When SbPbF7 [P-1, triclinic] is calculated with r²SCAN+rVV10, the longest distance from Sb to its first shell of neighbours is 1.904 Å.
When Sc4P2SbAsO16 [Immm, orthorhombic] is calculated with r2SCAN, the longest distance from Sb to its first shell of neighbours is 2.048 Å.
When Ga4Al3InAs6Sb2 [Cm, monoclinic] (uniaxial strain ∥ [100]: -1.2%) is calculated with HSE06, the longest distance from Sb to its first shell of neighbours is 2.700 Å and the mean transverse strain is 0.291 %.
When Pb3Sb2O8 [C2/m] (-1.5% biaxial strain in the (001) plane) is calculated with r²SCAN+rVV10, the longest distance from Sb to its first shell of neighbours is 1.920 Å and the strain normal to the (001) plane is 1.950 %.
When In4AlP4Sb [Imm2, orthorhombic] is calculated with r2SCAN, the longest distance from Sb to its first shell of neighbours is 2.759 Å.
We ran HSE06 on InGa4P4Sb [Imm2, orthorhombic] (biaxially strained by -1% in the (001) plane) and found that its longest distance from Sb to its first shell of neighbours is 2.715 Å and its strain normal to the (001) plane is 0.803 %.
When Sr4Pd8Bi3Sb [Fmm2, orthorhombic] (biaxially strained by -1.5% in the (010) plane) is calculated with r2SCAN, the longest distance from Sb to its first shell of neighbours is 2.710 Å and the strain normal to the (010) plane is 1.494 %.
We ran r2SCAN on InGa3PSb3 [Amm2, orthorhombic] (biaxially strained by +1.5% in the (100) plane) and found that its longest distance from Sb to its first shell of neighbours is 2.843 Å and its strain normal to the (100) plane is -0.761 %.